DFT results

Calculations on CsCl-type CuZr (biaxially strained by +3% in the (111) plane) with DFT-LDA (remark: doubtful) yield a strain perpendicular to the (111) plane of -2.833 %.